[r2SCAN ΔSCF on r2SCAN+rVV10 geometries] Ru(0001)-(2×2) with 0.25 ML of O in hcp sites, Mo atom (bonded to 3 C, and to O and 3 Ru of the surface) of intact adsorbed Mo(C6H6)2, surface concentration Γ = 0.99 nm⁻² (remark: not checked against measurements; partly dissociated, with a bond stretched by over 18%; at best metastable, as a reacted form is lower; a bond of the surface opens; less sure for a transition metal in a compound): XPS chemical shift of Mo 3d5/2 vs. Mo bonded to 12 C in Mo(C6H6)2(g) (adsorbate-free surface work function added) = 0.87 eV, initial-state Mo 3d5/2 binding energy shift (vs. Mo bound to 12 C in gaseous Mo(C6H6)2, work function of the adsorbate-free surface added) = 3.75 eV, final-state (FS) term of the Mo 3d5/2 CLS (ref. Mo bound to 12 C in Mo(C6H6)2 gas, adsorbate-free surface WF added) = -2.88 eV
[PBEsol ΔSCF on r2SCAN+rVV10 geometries] amorphous InGaZnO4 with 6.9 OH groups/nm², Mo atom (in a molecule with no bond to the surface; bonded to 6 C) of intact adsorbed Mo(CO)6, surface concentration Γ = 0.86 nm⁻² (remark: not checked against measurements; one small patch, and a learned potential made the glass; the surface is metastable, as it has a lower form; less sure for a transition metal in a compound): Mo 3d5/2 BE shift from Mo bonded to 6 C in gaseous hexacarbonylmolybdenum = -1.23 eV
[r2SCAN ΔSCF on r2SCAN+rVV10 geometries] hydroxyl-terminated beta-Ga2O3 (010) surface carrying 5.8 OH/nm² at terminal sites and 5.8 OH/nm² at bridging sites, Mo atom (in F6Mo; bonded to 6 F, and to O of the surface) of reacted MoF6 (split into F5MoO (with O from the slab, on Ga) and F (on Ga)), surface concentration Γ = 0.73 nm⁻² (remark: not checked against measurements; other products may be lower; less sure, as electrons probably drifted into a level that the hole pulls down; less sure for a transition metal in a compound): XPS chemical shift of Mo 3d5/2 vs. Mo bonded to 6 F in MoF6(g) = -4.27 eV, Mo 3d5/2 BE shift due to final-state effects, referenced to Mo with 6 bonded F neighbors in MoF6 vapor = -1.48 eV
[r2SCAN ΔSCF on r2SCAN+rVV10 geometries] bare InP(110), Mo atom (bonded to 6 F, and to P of the surface) of intact adsorbed MoF6, coverage 0.68 per nm² (remark: not checked against measurements; less sure, as electrons probably drifted into a level that the hole pulls down; less sure for a transition metal in a compound): XPS chemical shift of Mo 3d5/2 vs. Mo bonded to 6 F in MoF6(g) = -5.83 eV, Mo 3d5/2 BE shift due to final-state effects, referenced to Mo with 6 bonded F neighbors in MoF6 vapor = -4.28 eV